Simulation summary

We ran HSE06 (partly with r2SCAN force constants) + T-matrix on selenium vacancies in zinc blende ZnSe (defect charge of +2) (remark: not checked against measurements; the defect's scattering is probably a little low; a charged defect's resonance can depend on the cell's size; a lower structure may have been missed; this charge state may not be the stable one) and found that its lowest frequency of resonant phonon scattering, identified from phase shifts, sharp or broad is 3.0 THz.
We ran r2SCAN + T-matrix on vanadium incorporated on the silicon sublattice in β-silicon nitride (defect charge -1, spin magnetic moment 2 μB) (remark: not checked against measurements; the defect's scattering is probably a little low; a charged defect's resonance can depend on the cell's size; leaves out scattering by the defect's spin or reorientation; this method makes the pure crystal's conductivity far too high) and found that its lowest frequency of resonant phonon scattering, identified from phase shifts, sharp or broad is 4.8 THz.
When Zn on Si's site in 4H-SiC (P63mc) (4H polytype, hexagonal (h) Si site, charge -1, 1 unpaired electron) is calculated with r2SCAN + T-matrix (remark: not checked against measurements; the defect's scattering is probably a little low; a charged defect's resonance can depend on the cell's size; leaves out scattering by the defect's spin or reorientation; rough, as its electronic state depends on the k-points), the lowest frequency of resonant phonon scattering, identified from phase shifts, sharp or broad is 4.9 THz.
We ran PBEsol (partly with r2SCAN force constants) + T-matrix on the magnesium interstitial in zinc blende GeSi (ordered structure, +2 charge state) (remark: not checked against measurements; the real, disordered material conducts heat much less well) and found that its lowest frequency of resonant phonon scattering, identified from phase shifts, sharp or broad is 4.4 THz.
When interstitial Co in diamond-cubic Ge (Fd-3m) (charge +1, 2 unpaired electrons) is calculated with HSE06 (partly with r2SCAN force constants) + T-matrix (remark: not checked against measurements; leaves out scattering by the defect's spin or reorientation), the lowest frequency of resonant phonon scattering, identified from phase shifts, sharp or broad is 3.7 THz.
We ran r2SCAN + T-matrix on Nb on Ga's site in ZnInGaO4 (R3m) (ordered model, charge +2) (remark: not checked against measurements; the defect's scattering is probably a little low; a charged defect's resonance can depend on the cell's size; the real, disordered material conducts heat much less well) and found that its lowest frequency of resonant phonon scattering, identified from phase shifts, sharp or broad is 3.0 THz.
When yttrium incorporated on the gallium sublattice in alpha-gallium oxide (zero net charge) is calculated with HSE06 (partly with r2SCAN force constants) + T-matrix (remark: not checked against measurements), the lowest frequency of resonant phonon scattering, identified from phase shifts, sharp or broad is 3.3 THz.
We ran r2SCAN + T-matrix on oxygen vacancies in bixbyite indium oxide (defect charge of +2) (remark: not checked against measurements; the defect's scattering is probably a little low; a charged defect's resonance can depend on the cell's size; the change in the bonds probably reaches beyond the atoms calculated; a lower structure may have been missed; this charge state may not be the stable one) and found that its lowest frequency of resonant phonon scattering, identified from phase shifts, sharp or broad is 3.8 THz.